formula & symmetry & case & method & remark & defect formation energy [eV] \\
\hline
Ti4C3N & Pm-3m & neutral titanium monovacancy (next to 6 C), 32-atom cell, from the pure elements & LAK & doubtful: it includes the strain energy of another functional's geometry & 7.9 \\
Mg2Si & Fm-3m & neutral Mg vacancy, 48-atom cell, Si-rich & SevenNet-0 (machine-learned potential) & - & 1.0 \\
KVS2O8 & C2/m & neutral vanadium self-interstitial, 36-atom cell, from the pure elements & PBEsol & - & 2.2 \\
tantalum tungsten carbide Ta6WC7 & C2/m & neutral tungsten monovacancy, 56-atom cell, from the pure elements & r2SCAN & doubtful & 1.0 \\
NbW2Mo3Co7 intermetallic & R3m & neutral cobalt antisite on the niobium site, 52-atom cell, from the pure elements & BEEF-vdW & doubtful: it includes the strain energy of another functional's geometry & 0.7 \\
magnesium indium tin oxide Mg3In2SnO8 & Cm & neutral lithium interstitial, 28-atom cell, from the pure elements & PBEsol & - & -0.3 \\
Ba2PdAuAl4 intermetallic & Amm2 & neutral barium monovacancy (19-fold site), 32-atom cell, from the pure elements & PBEsol & - & 2.6 \\
Mo2CrIr5 & Amm2 & neutral C interstitial, 32-atom cell, from the pure elements & HSE06 & doubtful: it includes the strain energy of another functional's geometry & 1.4 \\
Ga7As6Sb & I-4m2 & neutral arsenic monovacancy (site 3 of 3), 28-atom cell, from the pure elements & PET-OMat-S (machine-learned potential) & - & 2.6 \\
hafnium molybdenum chromium nitride HfMo2CrN4 & Pm & neutral hafnium monovacancy (site 2 of 2), 32-atom cell, from the pure elements & r2SCAN & - & 1.9 \\
HfPd5Zn intermetallic & P4/mmm & neutral zinc antisite on the hafnium site, 28-atom cell, from the pure elements & PBEsol & - & 2.8 \\
Ni2AgAl3 intermetallic & P4/mmm & neutral aluminum monovacancy (8-fold site), 24-atom cell, from the pure elements & HSE06 & doubtful: it includes the strain energy of another functional's geometry & 2.8 \\
calcium manganese tin selenide Ca2MnSnSe4 & P2/m & neutral manganese monovacancy, 32-atom cell, from the pure elements & PET-OMat-S (machine-learned potential) & - & 0.8 \\
Mo3VS6Se2 & Cm & neutral selenium monovacancy (site 2 of 2), 24-atom cell, from the pure elements & mBEEF & doubtful: it includes the strain energy of another functional's geometry & 2.4 \\
Heusler HfCo2Ga & - & neutral hafnium antisite on the gallium site, 32-atom cell, from the pure elements & r2SCAN & - & 0.6 \\
Ge6SSe4Te & P3m1 & neutral sulfur antisite on the selenium site (site 1 of 4), 36-atom cell, from the pure elements & PBEsol & - & 0.0 \\
Mo2S2SeTe & P3m1 & neutral selenium antisite on the molybdenum site (next to 3 S and 3 Te), 24-atom cell, from the pure elements & PET-OMat-S+D3(BJ) (machine-learned potential) & - & 4.2 \\
YHf5N6 & C2/m & neutral N interstitial, 36-atom cell, from the pure elements & PBEsol & doubtful & 2.6 \\
Nb12Al3Sn intermetallic & Pmmm & neutral niobium monovacancy (site 5 of 5), 32-atom cell, from the pure elements & LDA & doubtful: it includes the strain energy of another functional's geometry & 2.6 \\
Ti3GeO8 & P2 & neutral O interstitial, 24-atom cell, from the pure elements & LDA & doubtful: it includes the strain energy of another functional's geometry & 1.5 \\
W11Mo5 & Pm & neutral Mo vacancy (site 3 of 4), 32-atom cell, W-rich & BEEF-vdW & doubtful: it includes the strain energy of another functional's geometry & 3.3 \\
Al3P2As & Pm & neutral lithium interstitial, 48-atom cell, from the pure elements & HSE06 & doubtful: it includes the strain energy of another functional's geometry & 0.5 \\
Sn2Si4C5Ge & P2 & neutral C vacancy (site 1 of 3), 24-atom cell, from the pure elements & MACE-MPA-0 (machine-learned potential) & - & -1.2 \\
Y2CoNiB2N2 & P-4m2 & neutral cobalt self-interstitial, 32-atom cell, from the pure elements & MACE-MPA-0 (machine-learned potential) & doubtful & 4.1 \\